First-principles data

[r2SCAN ΔSCF on r2SCAN+rVV10 geometries] pristine TiN(100), Mg atom (bonded to 6 C, and to N of the surface) of intact adsorbed MgCp2, adsorbed at an areal density of 0.86/nm² (remark: not checked against measurements; partly dissociated, with a bond stretched by over 18%): core-level Mg 2p3/2 binding-energy shift (relative to Mg bonded to 10 C in gaseous MgCp2, after adding the adsorbate-free surface's work function) = -2.33 eV, initial-state part of the Mg 2p3/2 shift (relative to Mg bonded to 10 C in gaseous MgCp2, after adding the adsorbate-free surface's work function) = 0.01 eV, final-state (screening) part of the Mg 2p3/2 shift (relative to Mg bonded to 10 C in gaseous MgCp2, after adding the adsorbate-free surface's work function) = -2.34 eV